Simulation summary

Calculations on AgPdF4 [C2/m] with DFT (r2SCAN) yield a ΔEf of -1.40 eV atom⁻¹.

With DFT (r2SCAN), we obtain for α-BaZn2P2 a ΔEf of -0.84 eV atom⁻¹.

Calculations on LaOS [Cmce] with DFT (r2SCAN) yield a ΔEf of -2.91 eV atom⁻¹.

With r2SCAN+rVV10, we obtain for BiScSe3 [Pnma] a ΔEf of -1.19 eV atom⁻¹.

With DFT (PBEsol), we obtain for Hf3Ni3Sb4 [I-43d] a ΔEf of -0.63 eV atom⁻¹.

With DFT (r2SCAN), we obtain for ScSbO4 [P2/c] a ΔEf of -2.56 eV atom⁻¹.

Calculations on Ag18Bi5WSe18 [P3] with r2SCAN+rVV10 yield a ΔEf of -0.14 eV atom⁻¹.

With r2SCAN+rVV10, we obtain for Hg2GeTe4 [I-4] a ΔEf of -0.13 eV atom⁻¹.

With DFT (r2SCAN), we obtain for La3Zn3Al2 [Cmcm] a ΔEf of -0.43 eV atom⁻¹.

With DFT (r2SCAN), we obtain for Mg5Zn2 [Ibam] a ΔEf of -0.05 eV atom⁻¹.

Calculations on SrGa2Sb2O7 [R32] with r2SCAN+rVV10 yield a ΔEf of -2.03 eV atom⁻¹.

With r2SCAN+rVV10, we obtain for Eu7GdEr8Te16 [R-3m] a ΔEf of -1.71 eV atom⁻¹.

As measured, PbTiO3 (P4mm) has a formation enthalpy of -1195 kJ/mol (298 K). With r2SCAN+rVV10, we obtain for PTO (PbTiO3) [Amm2] a ΔEf of -2.60 eV atom⁻¹.

Calculations on LiNdO2 [P2_1/c] with hybrid DFT (HSE06) yield a ΔEf of -2.87 eV atom⁻¹.

With r2SCAN+rVV10, we obtain for Hg7Cd24PtTe32 [P-42m] (no spin) a ΔEf of -0.40 eV atom⁻¹.

With DFT (r2SCAN), we obtain for SrPtGe2 [Immm] a ΔEf of -0.76 eV atom⁻¹.

With r2SCAN+rVV10, we obtain for La3Mg7In4 [C2/m] a ΔEf of -0.39 eV atom⁻¹.

With DFT (r2SCAN), we obtain for Ba2La2Se5 [Cmce] a ΔEf of -2.37 eV atom⁻¹.

With DFT (r2SCAN), we obtain for Cd2Zn2Te3Se [C2] a ΔEf of -0.61 eV atom⁻¹.

With DFT (r2SCAN), we obtain for V(SH)S [Pm] a ΔEf of -0.75 eV atom⁻¹.

Calculations on Y2Cu2Zn [Immm] with DFT (r2SCAN) yield a ΔEf of -0.28 eV atom⁻¹.

With r2SCAN+rVV10, we obtain for Ba3Ag4Sn4 [Immm] a ΔEf of -0.45 eV atom⁻¹.

Calculations on Sm3WO6(BO3) [P6_3] with DFT (r2SCAN) yield a ΔEf of -3.31 eV atom⁻¹.

Calculations on SmZnPO [R-3m] with DFT (r2SCAN) yield a ΔEf of -2.07 eV atom⁻¹.

Calculations on ThHf7O16 [Fm-3m] with r2SCAN0 yield a ΔEf of -3.82 eV atom⁻¹.

With HSEsol, we obtain for Cu16Zn7CrSn8S32 [C2] a ΔEf of -0.60 eV atom⁻¹.

With r2SCAN+rVV10, we obtain for Ag2HgSnSeS3 [Cm] a ΔEf of -0.28 eV atom⁻¹.

With DFT (r2SCAN), we obtain for LiMgPd2 [Fm-3m] a ΔEf of -0.59 eV atom⁻¹.

Calculations on SmCrTeO6 [P-31c] with r2SCAN+U yield a ΔEf of -2.39 eV atom⁻¹.

Calculations on Pt7InGe2 [I4/mmm] with DFT (r2SCAN) yield a ΔEf of -0.44 eV atom⁻¹.

Calculations on tantalum monoxide (TaO) [Pm-3m] with DFT (r2SCAN) yield a ΔEf of -2.16 eV atom⁻¹.

Calculations on La4MgSi3O13 [P6_3] with DFT (r2SCAN) yield a ΔEf of -3.49 eV atom⁻¹.